bismuth oxyselenide(100) slab (space group I4/mmm), film 3.9 angstroms in thickness
functional: SevenNet-l3i5+D3(BJ) (machine-learned potential)
surface energy σ: 0.6 J/m^2

Ba2SnPbO6 (space group Fm-3m)
functional: MACE-MPA-0 (machine-learned potential)
atomic volume: 16 A^3/atom

GaInSSe (space group P3m1), 2D slab, 2-layer stack
functional: PBE+D3(BJ)
computed direct band gap: 1.224 eV

HfZrSn2Se8 (space group C2)
functional: PET-OMat-S+D3(BJ) (machine-learned potential)
arithmetic mean of the Voigt and Reuss shear moduli: 9.19 GPa
Hill-averaged Young's modulus: 23.83 GPa
highest Γ-point phonon frequency of the simulation cell: 273.6 cm-1
ΔE_mix vs. I-4 ZrSnSe4 and I-4 HfSnSe4: -0.004 meV atom⁻¹